Ge(100)-(2×1), with one H on each dimer atom, reaction Ge-H* + MoOCl4 → Ge-MoOCl3* + HCl, 1.28 nm² cell | r2SCAN+rVV10 | interatomic distance across the newly formed Mo–Ge bond in the relaxed product 2.57 Å
Si-OH/Ge-H-terminated Si0.5Ge0.5(100), every dimer having OH on its Si and H on its Ge, on alternate sides of the row, reaction Ge-H* + MoOCl4 → Ge-MoOCl3* + HCl, 1.22 nm² cell | r2SCAN+rVV10 (remark: one random arrangement of the alloy) | interatomic distance across the newly formed Mo–Ge bond in the relaxed product 2.60 Å